Simulation summary

Task: estimate the r2SCAN meta-GGA result for orthorhombic Sr-Pd-Bi compound SrPd2Bi (#59).
Answer: D(E) averaged from about 0.4 eV below to about 0.4 eV above E_F 0.466 states/eV per atom